With GGA-PBEsol, we obtain for the Σ9 (221)[1-10] symmetric tilt grain boundary in fcc Cu (pulled along its normal at 0 K with the lateral lattice held, 40-site bicrystal 2.5 Å across at its narrowest with boundaries 12 Å apart, 450 eV cutoff) (remark: not checked against measurements; usually a few % past an instability) an ideal tensile strength σ_max (peak normal stress) of 16.4 GPa.